compound & symmetry & functional & remark & elastic constant C44 [GPa] & Poisson's ratio (Hill average) & longitudinal speed of sound in a polycrystal [km/s] & transverse speed of sound in a polycrystal [km/s] & elastic Debye temperature [K] \\
\hline
tetragonal intermetallic Pt5Mn & P4/mmm, No. 123 & PET-OMat-S (machine-learned potential) & not the ground state & 78.06 & 0.347 & 3.716 & 1.800 & 242.7 \\
tetragonal intermetallic Mn4PdAl5 & P4/mmm, No. 123 & PET-OMat-S (machine-learned potential) & - & 105.8 & 0.273 & 6.616 & 3.700 & 514.9 \\
rhombohedral intermetallic Sc4RhCo2Hg & R-3m, No. 166 & PET-OMat-S (machine-learned potential) & - & 41.48 & 0.342 & 4.624 & 2.264 & 292.0 \\
NaCu2LaSb2 & P-3m1 & PET-OMAD-S (machine-learned potential) & - & 22.18 & 0.215 & 3.430 & 2.066 & 238.8 \\